DFT results

compound	case	theory	remark	result
methyl-terminated OSG (SiCOH) with Me/Si ≈ 0.67 (Si27C18O45H54 cell)	reaction Si-O + NH3 → Si-NH2 + H-O of one molecule with one Si-O bond, pre-reaction complex at a representative 1.61 Å Si–O bond, attacked Si coordinated by 4 O, leaving O by 2 Si at 145° to that bond	r2SCAN+rVV10	the glass is a bond-switching model	Si–O distance (attacked atom to leaving atom) 1.61 angstrom; distance between the attacked Si and the N of the molecule 3.29 angstrom; internuclear distance r from the transferred H to the N of the attacking molecule 1.02 angstrom; internuclear distance r from the migrating H to the leaving-group O 2.90 angstrom
compacted amorphous SiO2	reaction Si-O + HF → Si-F + H-O of one molecule with one Si-O bond, pre-reaction complex at a representative 1.63 Å Si–O bond, attacked Si coordinated by 4 O, leaving O by 2 Si at 148° to that bond	r2SCAN+rVV10	the glass is a bond-switching model	Si–O distance (attacked atom to leaving atom) 1.67 angstrom; distance between the attacked Si and the F of the molecule 2.55 angstrom; internuclear distance r from the transferred H to the F of the attacking molecule 0.97 angstrom; internuclear distance r from the migrating H to the leaving-group O 1.55 angstrom
amorphous Si2N2O	reaction Si-O + HF → Si-F + H-O of one molecule with one Si-O bond, at one 1.63 Å bond picked for a low transition state, with the attacked Si bonded to 3 O and 1 N, and the leaving O to 2 Si at an angle of 120° to the bond, with the molecule beside it, before it reacts	r2SCAN+rVV10	a learned potential made the glass	Si–O distance (attacked atom to leaving atom) 1.63 angstrom; distance between the attacked Si and the F of the molecule 3.26 angstrom; internuclear distance r from the transferred H to the F of the attacking molecule 0.95 angstrom; internuclear distance r from the migrating H to the leaving-group O 2.85 angstrom
Si22C22O33H66 model of organosilicate glass (SiCOH) with a methyl-to-silicon ratio of 1	reaction Si-O + H2 → Si-H + H-O of one molecule with one Si-O bond, precursor complex at one typical site, r(Si–O) = 1.63 Å, first shell of attacked Si: 3 O + 1 C, of leaving O: 2 Si, θ(Si–O–Si) = 148°	r2SCAN+rVV10	the glass is a bond-switching model	Si–O distance (attacked atom to leaving atom) 1.63 angstrom; d(Si–H) between the attacked atom and the attacking atom from the molecule 3.51 angstrom; distance of the transferred hydrogen from the incoming molecule's attacking hydrogen 0.74 angstrom; internuclear distance r from the migrating H to the leaving-group O 3.33 angstrom
amorphous phosphosilicate with a 1:8 phosphorus-to-silicon atom ratio (represented by Si32P4O74)	reaction Si-O + HF → Si-F + H-O of one molecule with one Si-O bond, one 1.61 Å bond taken as typical, in a 162° Si–O–Si linkage with 4 O on the attacked Si and 2 Si on the leaving-group O, once the product has formed	r2SCAN+rVV10	the glass is a bond-switching model	Si–O distance (attacked atom to leaving atom) 3.14 angstrom; distance between the attacked Si and the F of the molecule 1.58 angstrom; internuclear distance r from the transferred H to the F of the attacking molecule 3.18 angstrom; internuclear distance r from the migrating H to the leaving-group O 0.98 angstrom
amorphous MgSiO3	reaction Si-O + H2O → Si-OH + H-O of one molecule with one Si-O bond, at one 1.62 Å bond picked as typical, with the attacked Si bonded to 4 O, and the leaving O to 2 Si at an angle of 122° to the bond, in the product	r2SCAN+rVV10	a learned potential made the glass; other bonds change too; the attacked bond doesn't fully break	Si–O distance (attacked atom to leaving atom) 1.83 angstrom; distance between the attacked Si and the O of the molecule 1.88 angstrom; internuclear distance r from the transferred H to the O of the attacking molecule 2.46 angstrom; internuclear distance r from the migrating H to the leaving-group O 1.01 angstrom
F-doped silicon oxide (SiOF) with 7 at.% F (amorphous Si36F8O68 model)	reaction Si-O + NH3 → Si-NH2 + H-O of one molecule with one Si-O bond, at one 1.63 Å bond picked for a low transition state and for a low product, with the attacked Si bonded to 4 O, and the leaving O to 2 Si at an angle of 123° to the bond, with the molecule beside it, before it reacts	r2SCAN+rVV10	the glass is a bond-switching model; other bonds change too	Si–O distance (attacked atom to leaving atom) 1.63 angstrom; distance between the attacked Si and the N of the molecule 4.18 angstrom; internuclear distance r from the transferred H to the N of the attacking molecule 1.02 angstrom; internuclear distance r from the migrating H to the leaving-group O 2.43 angstrom
glassy HfSiO4	reaction Si-O + H2 → Si-H + H-O of one molecule with one Si-O bond, one 1.61 Å bond taken as typical, in a 136° Si–O–Si linkage with 4 O on the attacked Si and 2 Si on the leaving-group O, once the product has formed	r2SCAN+rVV10	a learned potential made the glass; other bonds change too; the attacked bond doesn't fully break	Si–O distance (attacked atom to leaving atom) 2.04 angstrom; d(Si–H) between the attacked atom and the attacking atom from the molecule 1.47 angstrom; distance of the transferred hydrogen from the incoming molecule's attacking hydrogen 3.07 angstrom; internuclear distance r from the migrating H to the leaving-group O 0.98 angstrom
glassy Al2SiO5	reaction Si-O + NH3 → Si-NH2 + H-O of one molecule with one Si-O bond, at one 1.6 Å bond picked for a low product, with the attacked Si bonded to 4 O, and the leaving O to 1 Si and 1 Al at an angle of 156° to the bond, at the transition state	r2SCAN+rVV10	a learned potential made the glass; other bonds change too; the highest of 3 saddles; a higher saddle may lie on the way	Si–O distance (attacked atom to leaving atom) 1.89 angstrom; distance between the attacked Si and the N of the molecule 1.93 angstrom; internuclear distance r from the transferred H to the N of the attacking molecule 1.05 angstrom; internuclear distance r from the migrating H to the leaving-group O 2.41 angstrom
non-crystalline silicon oxycarbide containing 9 atom % C but no H (simulation cell Si42C10O64)	reaction Si-O + H2 → Si-H + H-O of one molecule with one Si-O bond, pre-reaction complex at one 1.67 Å bond chosen for a low-energy transition state, attacked Si bonded to 4 O, leaving O bonded to 2 Si, Si–O–Si angle 158°	r2SCAN+rVV10	the glass is a bond-switching model	Si–O distance (attacked atom to leaving atom) 1.67 angstrom; d(Si–H) between the attacked atom and the attacking atom from the molecule 3.58 angstrom; distance of the transferred hydrogen from the incoming molecule's attacking hydrogen 0.75 angstrom; internuclear distance r from the migrating H to the leaving-group O 3.32 angstrom
amorphous Zn2SiO4	reaction Si-O + HF → Si-F + H-O of one molecule with one Si-O bond, at one 1.64 Å bond picked for a low transition state, with the attacked Si bonded to 4 O, and the leaving O to 1 Si and 2 Zn at angles of 108° and 125° to the bond, with the molecule beside it, before it reacts	r2SCAN+rVV10	a learned potential made the glass; other bonds change too; the molecule is no longer intact at the start	Si–O distance (attacked atom to leaving atom) 1.65 angstrom; distance between the attacked Si and the F of the molecule 3.21 angstrom; internuclear distance r from the transferred H to the F of the attacking molecule 1.25 angstrom; internuclear distance r from the migrating H to the leaving-group O 1.10 angstrom
Si30B8O72 glass (a borosilicate with cation ratio B:Si = 4:15)	reaction Si-O + HF → Si-F + H-O of one molecule with one Si-O bond, pre-reaction complex at a representative 1.63 Å Si–O bond, attacked Si coordinated by 4 O, leaving O by 2 Si at 126° to that bond	r2SCAN+rVV10	the glass is a bond-switching model	Si–O distance (attacked atom to leaving atom) 1.65 angstrom; distance between the attacked Si and the F of the molecule 4.01 angstrom; internuclear distance r from the transferred H to the F of the attacking molecule 0.94 angstrom; internuclear distance r from the migrating H to the leaving-group O 1.81 angstrom